Simulation summary

Within r²SCAN, Ga3Al4P6As [R3m, rhombohedral] is found to have a calculated E_gap of 1.43 eV.

Within HSE, InBiTe [Pnma, orthorhombic] is found to have a calculated direct band gap of 0.716 eV.

Ni12AlSi3 [P4/mmm, tetragonal] was studied in GGA-PBEsol, where its bulk elastic modulus equals 231 GPa.

Within r2SCANh, CsRbSn2O3 [R-3m, rhombohedral] is found to have a calculated direct band gap of 1.915 eV.

Y3As2 [R-3m, rhombohedral] was studied in LDA (remark: without LO-TO splitting), where its maximum zone-center phonon frequency (no LO-TO splitting) equals 220 cm-1.

Cu2BiSbS2Cl4 [Amm2, orthorhombic] was studied in PET-MAD-S 1.6 (machine-learned potential), where its V/N equals 21.9 Å³ per atom.

BiAsTe3 [P2_1/m, monoclinic] was studied in SCAN+rVV10, where its V/N equals 32.3 Å³ per atom.

InScPt2Ga2 [P-3m1] (at 5 GPa) was studied in WC, where its DOS within ~0.2 eV of EF equals 0.439 states/eV per atom.

Within r²SCAN, Co2Pt2CuRu2 [Pm, monoclinic] is found to have a V/N of 13.3 Å³ per atom.

ordered NaMg0.5Hg0.5F3 [R3, rhombohedral] (R3-type order, 77% pairs of dissimilar atoms) was studied in r²SCAN, where its V/N equals 13.2 Å³ per atom.

Within r²SCAN, Ti2TaAl3 [Cmmm, orthorhombic] (uniaxial strain ∥ [100]: -2.4%) is found to have a maximum first-shell bond length around tantalum of 2.880 Å and a ⟨ε⊥⟩ of 0.915 %.

Within optB88-vdW, PtPdSi2 [P2_1/m, monoclinic] is found to have a formation enthalpy of -0.48 eV/atom.

ordered CaSn2Se1.5S1.5 [P2/m, monoclinic] was studied in GGA-PBEsol, where its V/N equals 25.1 Å³ per atom.

Within r²SCAN, ZrAgF6 [Fm-3m, cubic] is found to have a DOS within ~0.2 eV of EF of 0.736 states/eV per atom.

Within PET-OMAD-S (machine-learned potential), Sc3CP [Cmcm, orthorhombic] (remark: without LO-TO splitting) is found to have a maximum zone-center phonon frequency (no LO-TO splitting) of 520 cm-1.

Within PET-OMat-S (machine-learned potential), MnMoP2 [P6_3/mmc, hexagonal] is found to have a V/N of 13.5 Å³ per atom.